When Th6Mn23-type Lu6Fe23 is calculated with DFT-r2SCAN, the ρ_calc is 9.12 g/cm³, the energy relative to the most stable decomposition products is -35 meV per atom, the E_coh per atom is 4.67 eV atom⁻¹ and the density of states at the Fermi level is 0.33 per eV per atom.
When Ga2SiTe in I-42d is calculated with r2SCAN+rVV10, the net magnetic moment μ is 0.0 μB per atom.
We ran revTPSS on CrNi4 in I4/m and found that its ρ_calc is 9.13 g/cm³ and its density of states at the Fermi level is 1.15 per eV per atom.
When the (100) face of γ′-Fe3NiN is calculated with DFT-r2SCAN, the workfunction is 4.3 eV.
We ran DFT-r2SCAN on Au7ZnAl2 in I4/mmm and found that its ΔEf is -0.2 eV atom⁻¹.
We ran DFT-r2SCAN on BaCuScS3 in Cmcm and found that its net magnetic moment μ is 0.0 μB per atom.
We ran DFT-r2SCAN on Hf5Si3 in P63/mcm and found that its net magnetic moment μ is 0.0 μB per atom.
When Li5ScCl8 in Cmmm (metal: Li) is calculated with DFT-r2SCAN, the cathodic limit vs. Li is 1.02 V, the Li capacity of the first reduction step is 52 mAh/g, the Vox vs. Li is 4.14 V and the specific capacity for lithium removal in the first oxidation step is 369 mAh/g.
We ran r2SCAN+rVV10, Reuss's bound at 300 K on Ga8SbAs7 in F-43m and found that its r2SCAN Reuss-averaged bulk modulus at room temperature is 69.7 GPa.
We ran r2SCAN+rVV10 on SrPd2As2 in I4/mmm and found that its net magnetic moment μ is 0.0 μB per atom.
We ran DFT-r2SCAN on Li3SbSe4 in I-42m and found that its bulk modulus is 27 GPa.
We ran DFT-r2SCAN on Cs2MgH4 in I4/mmm and found that its G is 12 GPa and its elastic modulus is 29 GPa.